## p-OSG (SiCOH) with 2 CH3 per 3 Si (cell composition Si<sub>27</sub>C<sub>18</sub>O<sub>45</sub>H<sub>54</sub>), reaction Si-CH3 + H2O → Si-OH + CH4 of one molecule with one Si-CH3 bond, attack at the Si of one SiO3C1 unit, 1.84 Å bond picked for low final-state energy, leaving C attached to 3 H and 1 Si at 110°, 111° and 111° to this bond
transition-state theory on r2SCAN+rVV10 results
remark: not checked against measurements; the glass is a bond-switching model; no tunnelling or back reaction
log10 of the frequency factor in s⁻¹ at 900 °C, zero-point term included: 12.1